Calculated properties

* monoclinic ordered InP0.5Sb0.5 (Pm), neutral antimony-site vacancy (site 2 of 3), 24-atom supercell: DFT-r2SCAN calculated gap between filled and empty levels 0.000 eV